Calculated properties

Crystal	Symmetry	Method	Bulk modulus [GPa]
Ag₆Zn₅Al	Cmmm	r2SCAN	109
Y₄ScSb₅	I4/m	r²SCAN+rVV10	66
Sr₆AuZn	I4/mmm	r2SCAN	19
CuCoCrO₄	P4₁22	r²SCAN+U	195
ZrCo₄Ge₆	I4̄2m	r2SCAN	151
Pd6Ga2B	Fm-3m	r2SCAN	171
Y₂RuCuC	P4/mmm	r2SCAN	118
Er₂Ni₂Ga	Immm	r2SCAN	105